Calculations on orthorhombic BaSr₂RuO₅ (Immm) with r2SCAN yield a N(E_F) of 0.10 per eV per atom.
With r2SCAN, we obtain for orthorhombic Y₆Fe₂Ge (Immm) a N(E_F) of 0.52 per eV per atom.
With r2SCAN+rVV10, we obtain for monoclinic BaZr₃Se₆ (P2₁/m) a N(E_F) of 0.30 per eV per atom.
With r2SCAN, we obtain for rhombohedral CaNbN₂ (R-3m) a N(E_F) of 0.41 per eV per atom.
With r2SCAN+rVV10, we obtain for Ba2SrZn2Ga2 (R-3m) a N(E_F) of 0.53 per eV per atom.
With r2SCAN, we obtain for V2CoSi (Ama2) a N(E_F) of 0.72 per eV per atom.
Calculations on rhombohedral Ag₃Bi₃AlS₈ (R-3m) with r2SCAN yield a N(E_F) of 0.29 per eV per atom.
Calculations on Mg3Au2Zn7 (R-3m) with r2SCAN yield a N(E_F) of 0.20 per eV per atom.
With r2SCAN, we obtain for tetragonal YCoGa₆ (P4/mmm) a N(E_F) of 0.32 per eV per atom.
Calculations on rhombohedral ZrTi₄Te₈ (R-3m) with r2SCAN+rVV10 yield a N(E_F) of 0.44 per eV per atom.
Calculations on SrNiHf2N4 (Cmcm) with r2SCAN yield a N(E_F) of 0.12 per eV per atom.
With r2SCAN, we obtain for monoclinic In₂Sn (C2/m) a N(E_F) of 0.44 per eV per atom.